Calculated properties

Ta$_5$Pd$_2$ (space group I4/mmm)
functional: PBEsol
lowest zone-centre optic mode frequency (negative when imaginary): 68.27 cm⁻¹

Sr$_2$CoPd$_3$Al$_4$ (space group P$\bar{4}$m2)
functional: PET-OMat-S (machine-learned potential)
lowest zone-centre optic mode frequency (negative when imaginary): 71.57 cm⁻¹

Fe$_6$AlGe$_2$ (space group P$\bar{6}$2m)
functional: r2SCAN
remark: doubtful
lowest zone-centre optic mode frequency (negative when imaginary): -95.00 cm⁻¹

ZnTiF$_6$ (zinc hexafluorotitanate) (space group P$\bar{3}$1c)
functional: LDA
lowest zone-centre optic mode frequency (negative when imaginary): 107.9 cm⁻¹

C$_{10}$H$_6$B$_2$F$_4$N$_4$ (space group C2/m), pressurized to 4 GPa
functional: MACE-MPA-0+D3(BJ) (machine-learned potential)
lowest zone-centre optic mode frequency (negative when imaginary): 20.14 cm⁻¹

Fe$_2$Te$_3$O$_{12}$ (space group P2$_1$/c)
functional: CHGNet 0.3.0 (machine-learned potential)
remark: not the ground state
lowest zone-centre optic mode frequency (negative when imaginary): 11.47 cm⁻¹

LuAuO$_2$ (space group R$\bar{3}$m)
functional: PBEsol
lowest zone-centre optic mode frequency (negative when imaginary): 79.44 cm⁻¹
ε$_∞$ (isotropic average): 6.058
orientationally averaged refractive index in the long-wavelength limit: 2.461
double refraction (n$_e$ − n$_o$): -0.188

Pt$_5$Ag (space group P$\bar{6}$2m)
functional: PBEsol
lowest zone-centre optic mode frequency (negative when imaginary): 53.37 cm⁻¹

Sc$_3$AsOS$_2$ (space group C2/m)
functional: MACE-MPA-0 (machine-learned potential)
lowest zone-centre optic mode frequency (negative when imaginary): 66.08 cm⁻¹

Ag$_2$MgCl$_2$Br$_2$ (space group Cmmm)
functional: PBEsol
lowest zone-centre optic mode frequency (negative when imaginary): 41.05 cm⁻¹

Zn2Ge2PAs3 (space group C2)
functional: SevenNet-l3i5 (machine-learned potential)
lowest zone-centre optic mode frequency (negative when imaginary): 53.99 cm⁻¹

Zr$_2$PdSi$_2$ (space group P4/mbm)
functional: SevenNet-0 (machine-learned potential)
lowest zone-centre optic mode frequency (negative when imaginary): 47.58 cm⁻¹

Ti$_4$PbSn (space group P$\bar{6}$m2)
functional: SevenNet-0 (machine-learned potential)
lowest zone-centre optic mode frequency (negative when imaginary): 14.99 cm⁻¹

FeCo$_5$Li$_2$ (space group I4/mmm)
functional: MACE-MPA-0 (machine-learned potential)
lowest zone-centre optic mode frequency (negative when imaginary): 105.8 cm⁻¹

PdOF3 (space group C2/m)
functional: rVV10
lowest zone-centre optic mode frequency (negative when imaginary): -96.68 cm⁻¹

Mn3Fe2Pt (space group P3m1)
functional: PET-OMat-S (machine-learned potential)
remark: not the ground state
lowest zone-centre optic mode frequency (negative when imaginary): 67.48 cm⁻¹

MnFePt$_2$Ni$_4$ (space group Pmm2)
functional: PET-OMat-S (machine-learned potential)
lowest zone-centre optic mode frequency (negative when imaginary): 98.61 cm⁻¹

La2Bi2In2O (space group I4/mmm)
functional: HISS
lowest zone-centre optic mode frequency (negative when imaginary): 43.73 cm⁻¹

CsRbBrI (space group P4/mmm)
functional: optB88-vdW
lowest zone-centre optic mode frequency (negative when imaginary): 32.01 cm⁻¹

NbPtCo2 (space group Amm2)
functional: PET-OMat-S (machine-learned potential)
lowest zone-centre optic mode frequency (negative when imaginary): 90.67 cm⁻¹

CS$_2$ (carbon disulfide) (space group Pnma)
functional: MACE-MPA-0+D3(BJ) (machine-learned potential)
remark: doubtful: it relaxed to a cell whose proportions differ from the given one's by over 8%
lowest zone-centre optic mode frequency (negative when imaginary): 39.68 cm⁻¹

Ru4Rh3Co (space group Pm)
functional: MACE-MPA-0 (machine-learned potential)
lowest zone-centre optic mode frequency (negative when imaginary): 114.7 cm⁻¹

Pb$_2$Ge$_3$O$_8$ (space group C2/m)
functional: SevenNet-l3i5 (machine-learned potential)
lowest zone-centre optic mode frequency (negative when imaginary): 73.14 cm⁻¹

Pt$_2$NiAuAl$_6$ (space group P3m1)
functional: EAM (force field)
lowest zone-centre optic mode frequency (negative when imaginary): 17.66 cm⁻¹

LiAuSe (space group Cmcm)
functional: BEEF-vdW
remark: doubtful: it relaxed to a cell whose proportions differ from the given one's by over 8%
lowest zone-centre optic mode frequency (negative when imaginary): -48.39 cm⁻¹

MgTl2CdF6 (space group P4/mmm)
functional: PBEsol
lowest zone-centre optic mode frequency (negative when imaginary): -55.97 cm⁻¹

Rb$_2$Cd$_2$PBi (space group P4mm)
functional: PET-MAD-S 1.6 (machine-learned potential)
lowest zone-centre optic mode frequency (negative when imaginary): 52.30 cm⁻¹

Sn2Ge2SeTe3 (space group I4/mmm)
functional: PET-OMAD-S (machine-learned potential)
lowest zone-centre optic mode frequency (negative when imaginary): -91.55 cm⁻¹

Zr4NiPdP2 (space group Pm)
functional: PET-OMat-S (machine-learned potential)
lowest zone-centre optic mode frequency (negative when imaginary): 104.7 cm⁻¹

K2Mg2SbBi (space group P4mm)
functional: PBEsol
lowest zone-centre optic mode frequency (negative when imaginary): 64.86 cm⁻¹

SrTiH$_4$ (space group R$\bar{3}$m), pressurized to 2 GPa
functional: PBEsol
lowest zone-centre optic mode frequency (negative when imaginary): 126.9 cm⁻¹

SrPdP2O6 (space group R3)
functional: PBEsol
lowest zone-centre optic mode frequency (negative when imaginary): 46.02 cm⁻¹